TiN(100) (bare) versus OH-terminated a-Al<sub>2</sub>O<sub>3</sub> at 7.2 per nm², initial uptake of bis(ethylbenzene)molybdenum after the inhibitor butanal (100 Pa; a layer with a one-molecule gap in each cell wherever it stays), precursor at 10 Pa by transition-state theory on rev-vdW-DF2//r2SCAN+rVV10 (no better than guessing on published processes) (remark: this method missed its lab check on sticking probabilities; first steps on ideal surfaces, not a film's selectivity; one patch of a glass that a learned potential made; the slab has a lower form; this approach missed its lab check on selectivity; uptake on Al2O3 is rough; uptake on TiN(100) is rough) => log10 of the uptake rate on TiN(100) over that on Al2O3 (150 °C) -6.6